DFT results

Crystal, System, Functional, C-H separation at the saddle point for the dissociating bond [Å], "Absolute value of the transition-state imaginary frequency, frozen slab [cm⁻¹]", Transition-state net Bader charge of the adsorbate [e], ΔZPE‡ (forward) [eV]
CH₂CHCCCHCHC* → CHCHCCCHCHC* + H* on Ir(100), -, rev-vdW-DF2, 1.53, 789, -0.83, -0.14
reaction Sc(Me-amd)3* → Sc(CH3NC(CH3)NCH2)(Me-amd)2* + H* on Al/Sc-terminated Al3Sc(111) precovered with 3.4 C2H5 per nm², "2.03 nm² cell, Me-amd: N,N'-dimethylacetamidinate", rev-vdW-DF2, 1.65, 937, -1.30, -0.21
reaction (Cp)* → cyclo[CCHCHCHCH]* + H* on Al-terminated D023-ZrAl3(110), -, rev-vdW-DF2, 1.67, 968, -1.89, -0.22
the reaction N(CH3)3* → CH3N(CH2)CH3* + H* on Al-terminated NiAl(100), -, rev-vdW-DF2, 1.49, 1383, -0.83, -0.21